a-InGaZnO4 at a low density of 4.75 g/cm³, In atom (with a share of the trapped electrons; neighbours O at 2.14, 2.30 and 2.44 Å; nearest metal Zn at 3.24 Å; 3.88 Å from the defect) at interstitial H (charge -1; as a hydroxyl; nearest metals Ga at 2.3 Å, Zn at 2.5 Å, Ga at 2.7 Å, Ga at 2.8 Å and Zn at 3.0 Å) | DFT-r2SCAN (remark: a learned potential made the glass; it may ionize in a larger cell; metals trap two of the electrons, and in HSE06 such forms are almost never as stable as charge +1; includes a lasting rearrangement of the glass) | excess s-electron population in the atomic sphere over that of the same atom in the absence of the defect 0.34
O-vacancy defect with both H and F introduced, close to the am-SiO2/am-InGaZnO4 interface in model 2, 0.5 angstroms inside the InGaZnO4 (amorphous) from interface 2 | DFT-HSE06 (remark: one site in one model; shallow levels aren't counted) | lowest-formation-energy charge state across the whole amorphous InGaZnO4 band gap 2 e
hydroxylated monoclinic ZrO2(-111), with 4.5 bridging OH per nm², reaction C4H12NSi* + H2O → C4H13NOSi + H* at a full inhibitor layer of bis(dimethylamino)dimethylsilane (bound by SiMe2(NMe2)2 + H* → SiC4H12N* + C2H7N; 2.3 per nm²), 1.33 nm² cell, gas at 10 Pa | transition-state theory on ωB97M-V//r2SCAN+rVV10 (remark: r2SCAN+rVV10 missed its lab check on layers' densities and losses; a higher saddle may lie on the way; with estimated vibrations) | log10(k/s⁻¹) from the adsorbed state at 250 °C -2.0
gaseous Al(GeH3)Cl2⁻, doublet, anion of: dichloro(germyl)aluminium | ωB97X-D3(BJ) | vibrational zero-point energy 0.692 eV | smallest harmonic wavenumber 74 cm⁻¹ | ω_max (harmonic) 2061 cm⁻¹
aqueous [Ru(CH3O3S)(H2O)5]²⁺, octahedral, doublet, ligand bound by 1 sulfuryl O; ligand, in any protonation state: methanesulfonate | ωB97M-V/SMD//B3LYP-D4 with no outer waters | Wiberg bond order from Ru to the ligand's sulfuryl O 0.49 | lowest Ru–O(H2O) WBI 0.33 | max. WBI(Ru–OH2) 0.41
gaseous Rh(C2H4)2, name: bis(ethylene)rhodium | CCSD(T)//ωB97X-D3(BJ) (remark: not checked against measurements; a ground state's spin is unsure) | adiabatic ionization potential 6.77 eV
borophosphosilicate glass with a 3:2:14 molar ratio of boron to phosphorus to silicon (model composition Si28B6P4O75), reaction P=O + HF → P(F)-OH of one molecule with one P=O bond, at one 1.46 Å bond picked for a low transition state and for a low product, with the attacked P bonded to 4 O, and the double bond's O to 1 P | r2SCAN+rVV10 (remark: not checked against measurements; the glass is a bond-switching model) | pre-reaction complex (PRC) formation energy from the free gas molecule and the empty glass host -0.56 eV
non-crystalline HfO2 with 6.7 surface OH groups per square nanometer, bis(ethylcyclopentadienyl)ruthenium adsorbed on a full inhibitor layer of ethanol (bound by EtOH + OH* → C2H5O* + H2O; 5.9 per nm²), supercell area of 1.19 nm² | transition-state theory on optB88-vdW//r2SCAN+rVV10 (remark: not checked against measurements; one patch of a glass that a learned potential made; with estimated vibrations) | Arrhenius E_des for intact molecular desorption at 250 °C 0.96 eV | log10 k_des (k_des in s⁻¹) for desorption of the intact molecule at 150 °C 6.8 | log10 k_des (k_des in s⁻¹) for desorption of the intact molecule at 250 °C 9.0 | log10 k_des (k_des in s⁻¹) for desorption of the intact molecule at 350 °C 10.5
atomic S adsorbed on bare cubic TaN(100), distorted, coverage of 0.65 × 10¹⁴ cm⁻² | rev-vdW-DF2 (remark: the same calculation in r2SCAN+rVV10 missed its lab check; the thin slab distorts; the surface is metastable, as it has a lower form) | adsorption energy E_ads (negative = exothermic) -4.92 eV
non-crystalline SiO2 carrying 4.1 OH per nm² of surface, C atom (in C2H7OSi; bonded to 3 H and Si; one of 2 alike) of the adsorbed product of the step O-SiMe2(NMe2)* + H2O → O-SiMe2(OH)* + HNMe2 (earlier: SiMe2(NMe2)2 binds at O-H and loses NMe2 as HNMe2), coverage 0.69 × 10¹⁴ cm⁻² | PBEsol ΔSCF on r2SCAN+rVV10 geometries (remark: its lab check passed, but had no case like this; one small patch, and a learned potential made the glass; the surface is metastable, as it has a lower form; the product may have lower forms) | C 1s core-level binding energy (CLBE, from the surface's pre-adsorption vacuum level, aligned to one measured peak) 289.97 eV
non-crystalline Al2O3 carrying 7.2 OH per nm² of surface, surface O atom (bonded to 2 Al; accepting an H bond from N; 1.9 Å below the adsorbate-free surface's top heavy atom) beside reacted Ta(NMe2)5 (turned into C10H31N5Ta (with H from the slab, on O)), coverage 0.45 × 10¹⁴ cm⁻² | r2SCAN on r2SCAN+rVV10 geometries (remark: one small patch, and a learned potential made the glass; the surface is metastable, as it has a lower form; other products may be lower) | ground-state Bader charge of O -1.60 e | Bader charge on O in the core-hole state, including the charge of the hole -0.90 e
clean Ru(0001) surface, reaction MoOF4 → MoF4* + O*, supercell area of 1.01 nm² | rev-vdW-DF2//r2SCAN+rVV10 (remark: r2SCAN+rVV10 missed its lab check on barriers; a lower path may exist; a structure isn't fully relaxed; an unconfirmed saddle) | TS energy relative to separated reactants -1.46 eV
otherwise clean Si0.5Ge0.5(001)-2×1, strained to the lattice of Si (−2.0%), reaction SiH2CH3* → SiH2* + CH3* (decomposition of an adsorbed fragment; the group's CH3 moves to a surface Si atom that is three or more bonds from its site, and its Si atom bonds to a surface Ge atom that is two bonds from its site) at the two atoms of one dimer (Si-SiH2CH3 and Si-H), 2.36 nm² cell | r2SCAN+rVV10 (remark: one random arrangement of the alloy) | zero-point contribution to the forward activation energy, from the start of the path -0.05 eV
Cu2ScAl (Fm-3m) | PBEsol + Boltzmann transport with electron-phonon scattering (remark: the same calculation in r2SCAN missed its lab check) | intrinsic (phonon-limited) resistivity ρ at 295 K 13.7 μΩ·cm | carrier mean free path of the electrons at 295 K, as the ρλ product over the electron-phonon resistivity 8.82 nm
F_S in free-standing monolayer 2H-MoS2 | rev-vdW-DF2 (remark: a lower bound, as the guest's own compounds aren't counted; not checked against measurements) | formation energy in charge state 0, Mo-rich conditions, with F in equilibrium with F2 gas -1.74 eV | formation energy in charge state 0, S-rich conditions, with F in equilibrium with F2 gas -0.40 eV
an isolated pair of neutral N and Ar atoms, lowest electronic state found, relative to the separate atoms | scalar-relativistic LDA (remark: not checked against measurements) | pair potential V(r) at r = 0.8 Å 72.65 eV | pair potential V(r) at r = 0.9 Å 41.60 eV | pair potential V(r) at r = 1 Å 24.05 eV | pair potential V(r) at r = 1.1 Å 14.18 eV | pair potential V(r) at r = 1.2 Å 8.647 eV | pair potential V(r) at r = 1.3 Å 5.552 eV
Al5Mo (R-3c), site-exchange disorder, LRO parameter 0.74, ordered = 1, random = 0, no phonons, orientation-averaged | LDA + Kubo-Greenwood on PBEsol geometries (remark: not checked against measurements) | residual resistivity ρ0 220 μΩ·cm
GaP, As in an interstitial position (As_i) | DFT-HSE06 (remark: a lower state may be missing; the guest may have taken a host atom's site; this method missed its lab check) | (+/0) charge transition level above the VBM 0.89 eV | (+/0) charge transition level below the CBM 1.37 eV
W2N (I41/amd), Ti at the W position (Ti_W) | RPBE on r2SCAN geometries (remark: not checked against measurements; the host's order may not be its lowest) | heat of solution of titanium (references: bulk Ti and bulk W) -2.55 eV
clean W(110) surface, reaction SiMe2(C2H4CF3)(NMe2) → C7H15F3NSi* + H* (by C-H scission; SiMe2(C2H4CF3)(NMe2) = (dimethylamino)dimethyl(3,3,3-trifluoropropyl)silane), supercell area of 1.13 nm² | r2SCAN+rVV10 | C–H separation at the saddle point for the bond that breaks 1.38 Å | lower limit on the imaginary-mode wavenumber at the TS 933 cm⁻¹ | ZPE correction to ETS (reference: separated reactants) -0.14 eV
imidazole adsorbed on Si(100)-(2×1), with one H on each dimer atom, molecular adsorption, coverage 0.85 nm⁻² | HSE06-D3//r2SCAN+rVV10 (remark: not checked against measurements) | adsorption energy E_ads (negative = exothermic) -0.36 eV
(111) surface of iridium with 25% of its fcc hollows occupied by oxygen in a 2×2 superstructure, C atom (bonded to H, 2 C and Ru; one of 9 alike) of intact adsorbed RuCp2, coverage 0.98 × 10¹⁴ cm⁻² | RPBE ΔSCF on r2SCAN+rVV10 geometries (remark: its lab check passed, but had no case like this; partly dissociated, with a bond stretched by over 18%; the hole is probably overscreened in this small cell) | binding energy of the C 1s photoemission line (zero at the Fermi level, calibrated using one measured line) 285.21 eV
the gas-phase reaction ReF → Re + F | ωB97M-V//PBE0-D3(BJ) (remark: a ground state's spin is unsure) | BDE at 298 K 405.9 kJ/mol | ΔrG (298 K, 1 bar) 378 kJ/mol | ΔrG (500 K, 1 bar) 358 kJ/mol | ΔrG (700 K, 1 bar) 338 kJ/mol
non-crystalline In–Ga–Zn oxide with [In]:[Ga]:[Zn] = 2:2:1, O atom (bonded to 2 In and 1 Ga; 2.91 Å from the defect) at interstitial H (charge -1; as a hydroxyl; nearest metals In at 2.6 Å, In at 2.6 Å, In at 2.8 Å, Zn at 3.1 Å and In at 3.2 Å) | LAK on r2SCAN geometries (remark: such values missed their lab check; a learned potential made the glass; metals trap two of the electrons, and in HSE06 such forms are almost never as stable as charge +1; includes a lasting rearrangement of the glass) | nuclear quadrupole coupling constant C_Q of ¹⁷O 3.94 MHz